First-principles data

r2SCAN run on LiTl2Np3O12 in R-3m finished: electron mass m* in the basal (ab) plane = 34 m0
r2SCAN run on wolframite InTaO₄ finished: effective electron mass at 41° to the c direction = 0.73 m0, m_e* along b = 1.2 m0, conduction-band effective mass 41° off the bc-plane normal = 2.4 m0
r2SCAN+U run on Li2MnWO6 in R3 finished: electron mass m* in the basal (ab) plane = 0.76 m0, m_e*[001] = 0.64 m0
r2SCAN run on orthorhombic Ga1 K1 Na2 O3 in Pnma finished: m_e* along b = 0.38 m0, m_e*[001] = 0.40 m0, electron effective mass along the a axis = 0.42 m0
r2SCAN+U run on rhombohedral Al1 Mo1 O6 Sc2 in R3 finished: electron mass m* in the basal (ab) plane = 3.9 m0, m_e*[001] = 5.0 m0
r2SCAN run on Ca4MgSi2N6 in Fddd finished: m_e*[001] = 0.43 m0, electron effective mass along the a axis = 0.47 m0, m_e* along b = 0.62 m0
r2SCAN run on orthorhombic Al1 Ca2 In1 S5 in Cmc2₁ finished: m_e*[001] = 0.69 m0, electron effective mass along the a axis = 0.87 m0, m_e* along b = 1.1 m0
r2SCAN+rVV10 run on monoclinic Pd1 Se2 Zr1 in P2₁/c finished: m_e*[001] = 0.63 m0, m_e* along b = 1.1 m0, effective mass of electrons normal to the (100) plane = 13 m0
r2SCAN+rVV10 run on orthorhombic Br3 Cl4 Pb2 Rb3 in Imm2 finished: electron effective mass along the a axis = 0.14 m0, m_e*[001] = 1.0 m0
r2SCAN run on orthorhombic Rb2 S4 Zn3 in Ibam finished: electron effective mass along the a axis = 0.27 m0, m_e* along b = 0.28 m0, m_e*[001] = 0.29 m0
r2SCAN+rVV10 run on orthorhombic Hg1 La1 Rb1 S3 in Cmcm finished: electron effective mass along the a axis = 0.29 m0, m_e*[001] = 0.32 m0, m_e* along b = 0.53 m0
r2SCAN+rVV10 run on triclinic C₁₂H₁₂F₁₂ in P-1 finished: m_e* (17° from [01−1]) = 1.6 m0, electron mass 13° off the a-axis = 2.4 m0, m_e* (14° from [011]) = 4.3 m0
r2SCAN+U+rVV10 run on monoclinic Br4 In1 K1 Mn1 in P2₁/m finished: electron effective mass m_e* at 3° from the (001) normal = 0.77 m0, electron mass 3° off the a-axis = 1.1 m0, m_e* along b = 1.2 m0
r2SCAN run on hexagonal Bi1 Ca1 F6 K1 in P-6 finished: electron mass m* in the basal (ab) plane = 3.6 m0, m_e*[001] = 0.82 m0
r2SCAN+U run on Ba2TiMoO6 in I4/mmm finished: electron mass m* in the basal (ab) plane = 0.40 m0
r2SCAN+rVV10 run on monoclinic Ca1 O4 P1 Tl1 in P2₁/m finished: m_e* along b = 0.64 m0, electron mass 2° off the a-axis = 0.78 m0, electron effective mass m_e* at 2° from the (001) normal = 1.2 m0